formula & symmetry & system & theory & remark & result \\
\hline
Ca2BiSbO6 & R-3 & W substituting for Sb, 1 in 4 & optB88-vdW & - & net spin moment of the cell 0.998 μB; largest spin moment on one atom 0.591 μB \\
D022 Pt3V & I4/mmm & Hf incorporated on the vanadium sublattice, 1-in-9 replacement & r²SCAN & - & density of states within about 0.4 eV of the Fermi level 0.843 states/eV per atom; spin polarisation near the Fermi level 36.02 %; net spin moment of the cell 8.53 μB; largest spin moment on one atom 1.351 μB \\
InGaAlSb3 & P3m1 & Si substituting for Al (site 2 of 2), 12.5% Si & r²SCAN & - & lattice constant a 4.462 Å; lattice constant c 21.72 Å; change in volume per atom 0.302 % \\
AlNi2Ti & P63/mmc & neutral vacant Ti site, 32-atom supercell & r²SCAN & - & density of states within about 0.4 eV of the Fermi level 0.687 states/eV per atom \\
β-O2Pb & P42/mnm & C incorporated on the O sublattice, 1-in-16 replacement & r²SCAN & - & lattice constant a 5.032 Å; lattice constant c 3.421 Å; mean distance from the doped site to its 3 nearest neighbours 2.274 Å; change in volume per atom 2.391 % \\
AcCl4K & P4/mmm & Na incorporated on the K sublattice, 25% Na doping & HISS & - & calculated widest gap near the Fermi level 6.409 eV; calculated gap between filled and empty levels 6.409 eV \\
RuRhTe4 & P21/c & (010) surface, 12.8 Å film & vdW-DF3-opt1 & doubtful: it includes the strain energy of another functional's geometry & surface energy 0.87 J/m2 \\
In2Ni4Sb2Ti3Zr & C2 & - & HSEsol & - & hole mass (harmonic mean over directions) 0.736 m_e \\
Pb8Se5STe2 & F222 & - & HSE06 & - & volume 30.3 Å³/atom \\
Co2Fe12NiPt & Pmmm & - & r²SCAN & - & density of states within about 0.4 eV of the Fermi level 0.519 states/eV per atom; spin polarisation near the Fermi level -49.62 %; largest spin moment on one atom 3.013 μB \\
CoO6RuSr3 & R-3c & Fe incorporated on the Ru sublattice, 1-in-4 replacement & PBEsol & - & substitution energy -1.09 eV \\
SrHfO3 & Cmcm & Na substituting for Sr (8-fold site), 1 in 8 & r²SCAN & - & substitution energy 5.17 eV \\
Al6AsP2Sb3 & P3m1 & Sn incorporated on the Sb sublattice (site 1 of 3), 1-in-12 replacement & PBEsol & doubtful: the moment doesn't fit the electron count, so bands are partly filled on this k-mesh & calculated gap between filled and empty levels 0.000 eV \\
Ni3Cu5In4 & P-3m1 & (10-10) surface, 3.7 Å film & HSE06 & - & work function 4.06 eV \\
AuSr2Zn5 & P21/m & Pt incorporated on the Au sublattice, 1-in-4 replacement & PBEsol & - & substitution energy -0.17 eV \\
MgO3V & Cmcm & - & PBEsol & - & net moment 0.20 μB/atom \\